{"formula": "K2N2Cl", "sg": "C2/m", "case": "(010) surface, 12.6 Å thick film", "xc": "v2-sregTM", "density of states within about 0.2 eV of the Fermi level [states/eV per atom]": 0.550}
{"formula": "B2S2O9", "sg": "C2", "case": "sheet, 1 layer", "xc": "HSE06+D3", "ionization energy [eV]": 11.0}
{"formula": "AuSn2", "sg": "C2/c", "observed": "AuSn2 (Pbca): band gap = 0 eV (a metal, no gap)", "xc": "HSE06", "theoretical band gap [eV]": 0.0}
{"formula": "Ba5RhAu2", "sg": "Pbam", "xc": "HSE06", "theoretical band gap [eV]": 0.0}
{"formula": "Hf2Zr2VSe10", "sg": "C2/m", "case": "two-dimensional crystal, layer count 2", "xc": "HSE06+D3(BJ)", "largest spin moment on one atom [μB]": 1.212}
{"formula": "β-GaS", "sg": "P63/mmc", "case": "Pd on the Ga site (Pd_Ga), substitution level 1/16", "xc": "r²SCAN+D3(BJ)", "lattice constant a [Å]": 3.605, "lattice constant c [Å]": 15.15, "mean distance from the doped site to its 4 nearest neighbours [Å]": 2.345, "change in volume per atom [%]": -0.481}
{"formula": "Ba2ZnBi2", "sg": "C2/c", "xc": "r²SCAN", "lattice constant a [Å]": 10.25, "lattice constant b [Å]": 14.47, "lattice constant c [Å]": 7.144}
{"formula": "ordered Mg0.5Cd0.5S", "sg": "Cm", "xc": "PBEsol", "volume [Å³/atom]": 24}
{"formula": "laitakarite (Bi4Se3)", "case": "Cl on the Se site (Cl_Se) (3-fold site), substitution level 1/12", "xc": "PET-MAD-S 1.6+D3(BJ) (machine-learned potential)", "substitution energy [eV]": -0.1}
{"formula": "Fe2PdMn3Ni9", "sg": "Imm2", "xc": "r²SCAN", "theoretical band gap [eV]": 0.0}
{"formula": "Rh2Zn4GeSi", "sg": "P-6m2", "case": "Pt on the Rh site (Pt_Rh) (next to 3 Ge and 8 Zn), substitution level 1/8", "xc": "PBEsol", "substitution energy [eV]": 0.1}
{"formula": "RhPt2Zn", "sg": "I4/mmm", "case": "(100) surface, 3.8 Å thick film", "xc": "HSEsol", "net magnetic moment [μB/atom]": 0.3}
{"formula": "CuZnAs", "sg": "F-43m", "case": "Ga substituting for Zn, 1 in 8", "xc": "LDA", "remark": "doubtful: it includes the strain energy of another functional's geometry", "substitution energy [eV]": 0.1}
{"formula": "Cu3SbS4", "sg": "Pmn21", "case": "I on the S site (I_S) (site 3 of 3), substitution level 1/16", "xc": "r²SCAN", "density of states within about 0.4 eV of the Fermi level [states/eV per atom]": 0.321}
{"formula": "Mg3Cd5S6Se2", "sg": "Cm", "case": "neutral Li interstitial (Li_i), 32-atom supercell, referenced to the pure elements", "xc": "MS2", "remark": "doubtful: it includes the strain energy of another functional's geometry", "formation energy [eV]": 0.5}
{"formula": "UReB4", "sg": "Cmmm", "xc": "r²SCAN", "lattice constant a [Å]": 7.280, "lattice constant b [Å]": 9.320, "lattice constant c [Å]": 3.599, "density [g/cm³]": 12.72, "mean distance to the nearest neighbour [Å]": 1.977, "shortest distance between two atoms [Å]": 1.730}
{"formula": "C14 Laves phase CaCd2", "case": "(10-10) surface, 15.4 Å thick film", "xc": "SevenNet-l3i5 (machine-learned potential)", "surface energy [J/m2]": 0.4}
{"formula": "InRhBr6", "sg": "C2", "case": "two-dimensional crystal, 1 ML", "xc": "r²SCAN+D3(BJ)", "mean electron effective mass [m_e]": 2.78}
{"formula": "Ag2HfCl6", "sg": "P-31m", "case": "sheet, 4 layers", "xc": "LDA", "remark": "doubtful: the cell may not be fully relaxed", "electron affinity [eV]": 4.8}
{"formula": "Ti2Ta", "case": "film, in (10-11) orientation,, around 9 angstroms thick, outermost titanium swapped out for zirconium", "xc": "HSE06", "density of states within about 0.2 eV of the Fermi level [states/eV per atom]": 1.072}
{"formula": "Ti6Pb2O", "sg": "P-3m1", "case": "(10-10) surface, 5.1 Å thick film", "xc": "HSE06", "theoretical band gap [eV]": 0.0}
{"formula": "double perovskite Ba2YSbO6", "sg": "Fm-3m", "case": "Sn on the Sb site (Sn_Sb), substitution level 1/4", "xc": "HSE06", "remark": "doubtful: it includes the strain energy of another functional's geometry", "substitution energy [eV]": 2.8}
{"formula": "SrMg3Cu", "sg": "P21/m", "xc": "r²SCAN", "shortest distance between two atoms [Å]": 2.738}
{"formula": "Ni3In", "sg": "Pm-3m", "case": "As substituting for In, 1 in 8", "xc": "PBEsol", "lattice constant a [Å]": 3.664, "mean distance from the doped site to its 12 nearest neighbours [Å]": 2.524, "change in volume per atom [%]": -1.521}
{"formula": "Mg5AgZn2", "sg": "Fmmm", "case": "Cu on the Zn site (Cu_Zn), substitution level 1/8", "xc": "r²SCAN", "lattice constant a [Å]": 9.915, "lattice constant b [Å]": 9.951, "lattice constant c [Å]": 12.49, "mean distance from the doped site to its 9 nearest neighbours [Å]": 2.697, "change in volume per atom [%]": -0.700}
{"formula": "ZrTiAg", "sg": "P4/nmm", "case": "(100) surface, 10.4 Å thick film", "xc": "r²SCAN+D3(BJ)-ATM", "work function [eV]": 3.5}
{"formula": "beta-PbO2", "case": "Cu on the Pb site (Cu_Pb), substitution level 1/8", "xc": "r²SCAN+rVV10", "remark": "doubtful: the moment doesn't fit the electron count, so bands are partly filled on this k-mesh", "theoretical gap between filled and empty levels [eV]": 0.000}
{"formula": "Hg4SSe2Te", "sg": "I-42m", "xc": "r²SCANh", "theoretical gap between filled and empty levels [eV]": 0.000}
{"formula": "Ga2AlN2P", "sg": "P63mc", "case": "Hg substituting for Ga (3-fold site), 25% Hg", "xc": "MVS", "density of states within about 0.4 eV of the Fermi level [states/eV per atom]": 0.168}
{"formula": "B2CSe", "sg": "I-42d", "xc": "HSE06", "theoretical band gap [eV]": 1.6}
{"formula": "SrCaAg3", "sg": "Cmcm", "xc": "r²SCAN", "volume [Å³/atom]": 27}
{"formula": "In3GaSeS3", "sg": "Pm", "case": "neutral S-site vacancy (V_S) (next to 3 In), 32-atom supercell", "xc": "HSE06", "mean outward shift of the defect site's first shell of neighbours [Å]": -0.029, "largest shift of a host atom [Å]": 0.834}